First-principles data

HSE06 gives oxygen vacancy occupied by one hydrogen atom in low-density amorphous InGaZnO4 (ρ = 5.53 g/cm³) (mean across sites, E_F at CBM, reservoirs ½O2 and ½H2) (remark: a learned potential made the glass; not checked against measurements) a formation energy in charge state +1 of 3.06 eV.
DD-RSH-CAM predicts that the O_{i} defect in InN (indium nitride) (remark: an unsure finite-size correction; a charge may not be stable; a lower state may be missing; this method missed its lab check on levels) has a ZPL (e⁻ capture at q = +2) of 0.39 eV, a Franck-Condon shift d_FC for capture of an electron by a center of charge +2 of 0.94 eV, an avg. phonon energy (e⁻ capture at q = +2) of 111 meV and a classical energy barrier to non-radiative electron capture by the defect in charge state +2 of 0.08 eV.